Simulation summary

r2SCAN+rVV10 predicts that K2NaSnAs2 (space group Ibam) has an absorptive part of the interband relative permittivity at 3 eV of 5.4 and an absorptive part of the interband relative permittivity at 5 eV of 8.1.